| Compound | Space group | System | Theory | Remark | Result |
|---|---|---|---|---|---|
| Sn3Ge | I-42d | - | HSE06 | doubtful: it includes the strain energy of another functional's geometry | formation energy 0.2 eV per atom |
| CB4Cl6O | R3m | at 1.5 GPa | GLLB-SC | - | mean electron effective mass 3.41 electron masses |
| Mo13Ti3 | Amm2 | - | SCAN+rVV10 | - | density of states within about 0.4 eV of the Fermi level 0.624 states/eV per atom |
| PdGeS2Te | C2/m | - | vdW-DF-C09 | doubtful: it includes the strain energy of another functional's geometry | formation energy -0.4 eV per atom |
| Mn3P | Cmcm | - | PBEsol | - | net magnetic moment 0.3 μB per atom |
| W2S2SeTe | P3m1 | -2% biaxial strain in the (0001) plane | GW (G0W0 from LDA) | - | theoretical band gap 1.3 eV |
| TiP2O6F2 | P-3 | - | rev-vdW-DF2 | doubtful | mean electron effective mass 2.32 electron masses |
| Cr2MoNbN2 | P4mm | - | SevenNet-l3i5 (machine-learned potential) | - | lowest optical phonon at the zone centre (negative if imaginary) 49.47 cm⁻¹ |